DFT results

With GGA-PBEsol, we obtain for AlAs₃In₅N₃ [P3m1] (sheared by +3% between the [0001] and [112̄0] axes) a DOS within ~0.4 eV of EF of 0.112 states/eV per atom, a total energy per atom referenced to zero strain of 1.372 meV atom⁻¹ and a stress in shear of 0.720 GPa.
Calculations on Se₈Sn₂TiW [C2/m] (-0.5% isotropic strain within the (001) plane) with GGA-PBEsol (remark: doubtful: the average over energy may be far from the value at the Fermi level itself, and can even change the other way) yield a DOS within ~0.4 eV of EF of 0.467 states/eV per atom.